Calculated properties

Calculations on the initial uptake of dichlorobis(cyclopentadienyl)hafnium with no inhibitor on bare copper(111) versus amorphous SiO2, OH coverage 4.1 nm⁻² (at 10 Pa precursor) with transition-state theory on rev-vdW-DF2//r2SCAN+rVV10 (no better than guessing on published processes) (remark: this method missed its lab check on sticking probabilities; first steps on ideal surfaces, not a film's selectivity; one patch of a glass that a learned potential made; the limits are for a further step that takes 1 s or no time; the reference surface relaxed to a lower form; the slab has a lower form; this approach missed its lab check on selectivity; uptake on Cu(111) may be too high; uptake on SiO2 may be too low) yield a lower limit of log_10[R_uptake(Cu(111))/R_uptake(SiO2)] at 150 °C of -6.3, a lower limit of log_10[R_uptake(Cu(111))/R_uptake(SiO2)] at 250 °C of -6.2, a lower limit of log_10[R_uptake(Cu(111))/R_uptake(SiO2)] at 350 °C of -4.9, an upper limit of log10(R_Cu(111)/R_SiO2) for uptake at 150 °C of 0.6, an upper limit of log10(R_Cu(111)/R_SiO2) for uptake at 250 °C of 0.8 and an upper limit of log10(R_Cu(111)/R_SiO2) for uptake at 350 °C of 1.0.